- reaction Rh(MeCp)* → Rh* + (MeCp)* on Rh(100): r2SCAN+rVV10//rev-vdW-DF2 (remark: the same calculation in rev-vdW-DF2 missed its lab check; a ligand is bound by another atom than usual; an adsorbate's ring lies on the surface, and has nearly left its metal) forward barrier E$_a$,fwd, referenced to the adsorbed reactant 0.20 eV
- bond scission CH$_3$CH$_2$I(a) → C$_2$H$_5$(a) + I(a) on Ru(0001) with an ethylbenzene adlayer of 1.3 molecules/nm², 1.59 nm² cell, PhEt: ethylbenzene: r2SCAN+rVV10//rev-vdW-DF2 (remark: the same calculation in rev-vdW-DF2 missed its lab check on clean surfaces' barriers) forward barrier E$_a$,fwd, referenced to the adsorbed reactant 0.39 eV, E$_a$ of the reverse step, with the products adsorbed apart as the reference 2.08 eV
- reaction Co(acac)2* → Co(CH3C(O)CHC(CH2)O)(acac)* + H* on Si-terminated CoSi2(111) precovered with 2.7 acac per nm², 1.49 nm² cell, acac: acetylacetonate: rev-vdW-DF2 (remark: this method missed its lab check on clean surfaces' barriers; an adsorbed state may be short-lived; the barrier may be far too high, as the path may not begin at the reactant's lowest pose; the surface itself rearranges; the layer rearranges into a higher form than its reference, and a lower one may exist; the search may have missed a lower arrangement of the layer) forward barrier E$_a$,fwd, referenced to the adsorbed reactant 1.94 eV
- reaction Sc(N(CH3)2)3* → Sc(N(CH3)2)2* + N(CH3)2* on Al/Sc-terminated Al3Sc(111) precovered with 15.3 Al per nm², simulation cell of 2.03 nm² in the surface plane: rev-vdW-DF2 (remark: this method missed its lab check on clean surfaces' barriers; the surface itself rearranges; an adsorbed state may be short-lived; only an estimate, as no saddle converged) forward barrier E$_a$,fwd, referenced to the adsorbed reactant 1.01 eV
- decomposition of surface-bound CH$_3$C(CH$_3$)OH to surface-bound CH$_3$C(CH$_2$)OH and hydrogen adatom on W(110): RPBE//rev-vdW-DF2 forward barrier E$_a$,fwd, referenced to the adsorbed reactant 0.55 eV
- reaction Ru(chd)(CO)3* → Ru(chd)(CO)2* + CO* on Al-terminated RuAl(100) precovered with 4.3 C2H5 per nm², 1.61 nm² cell, chd: 1,3-cyclohexadiene: RPBE//rev-vdW-DF2 (remark: the saddle has no imaginary mode on a rigid slab; DFT didn't follow the whole path; the reactant is unbound in this method, so this means little) forward barrier E$_a$,fwd, referenced to the adsorbed reactant 3.44 eV
- the reaction MoH2Cp2* → MoHCp2* + H* on Mo(110) precovered with 10.3 CO per nm², 1.75 nm² cell: rev-vdW-DF2 (remark: this method missed its lab check on clean surfaces' barriers; an adsorbate's ring lies on the surface, and has nearly left its metal; an adsorbed state may be short-lived) forward barrier E$_a$,fwd, referenced to the adsorbed reactant 0.81 eV
- the reaction Ti(CH2)(CH3)* → Ti(CH3)* + CH2* on Si/Ti-terminated C54-TiSi2(131) (axes a < b < c): rev-vdW-DF2 (remark: this method missed its lab check; the saddle has no imaginary mode on a rigid slab) forward barrier E$_a$,fwd, referenced to the adsorbed reactant 0.57 eV
- cleavage of SiH$_3$CH$_3$* into SiH$_2$CH$_3$* and H* on CoSi(100) with Co/Si termination and 1.9 preadsorbed Cp per nm², simulation cell of 1.56 nm² in the surface plane: RPBE//rev-vdW-DF2 (remark: it may split as it lands) forward barrier E$_a$,fwd, referenced to the adsorbed reactant 0.19 eV
- the reaction Pt(CH2CHCH2)2* → Pt(CH2CHCH2)(CH2CHCH)* + H* on Si-terminated PtSi(011) (axes b < a < c) precovered with 5.7 Cl per nm², 1.58 nm² cell: rev-vdW-DF2 (remark: this method missed its lab check on clean surfaces' barriers; the layer rearranges into a higher form than its reference, and a lower one may exist; the barrier may be too low, as DFT didn't follow the whole path) forward barrier E$_a$,fwd, referenced to the adsorbed reactant 0.95 eV, E$_{TS}$ − E(gas-phase reactant) 0.29 eV, coverage-induced shift of the transition-state energy from its clean-surface value, both relative to the gas phase 3.20 eV
- the reaction HfF3* → HfF2* + F* on Hf/N-terminated HfN(100): optB88-vdW//rev-vdW-DF2 (remark: the same calculation in rev-vdW-DF2 missed its lab check) forward barrier E$_a$,fwd, referenced to the adsorbed reactant 0.99 eV
- the reaction Al(CH3CH(CH2)CH3)2(acac)* → Al(CH3CH(CH2)CH3)(acac)* + CH3CH(CH2)CH3* on Al/Cu-terminated θ-CuAl2(101), acac: acetylacetonate: rev-vdW-DF2 (remark: this method missed its lab check) forward barrier E$_a$,fwd, referenced to the adsorbed reactant 0.47 eV, E$_{TS}$ − E(gas-phase reactant) -0.74 eV
- reaction N2H4* → 2 NH2* on Ir(111) precovered with 2.5 Me-amd per nm², 1.61 nm² cell, Me-amd: N,N'-dimethylacetamidinate: rev-vdW-DF2 (remark: this method missed its lab check on clean surfaces' barriers) forward barrier E$_a$,fwd, referenced to the adsorbed reactant 0.38 eV, E$_a$ of the reverse step, with the products adsorbed apart as the reference 1.33 eV
- CH$_2$* → CH* + H* on the Al-terminated NiAl(100) surface: optB88-vdW//rev-vdW-DF2 (remark: the same calculation in rev-vdW-DF2 missed its lab check) forward barrier E$_a$,fwd, referenced to the adsorbed reactant 1.67 eV
- the reaction Hf(cyclo[CCHCHCHCH])(N(CH3)2)3* → Hf(N(CH3)2)3* + cyclo[CCHCHCHCH]* on Si-terminated HfSi(210) (axes b < c < a): rev-vdW-DF2 (remark: this method missed its lab check; an adsorbate's ring lies on the surface, and has nearly left its metal) forward barrier E$_a$,fwd, referenced to the adsorbed reactant 0.92 eV
- reaction Ni(iPr-dad)2* → Ni(CH3CH(CH3)NCHCHNC(CH3)CH3)(iPr-dad)* + H* on Ni/Si-terminated NiSi(010) (axes b < a < c), iPr-dad: 1,4-diisopropyl-1,4-diazabutadiene: rev-vdW-DF2 (remark: this method missed its lab check) forward barrier E$_a$,fwd, referenced to the adsorbed reactant 1.14 eV, E$_{TS}$ − E(gas-phase reactant) -2.20 eV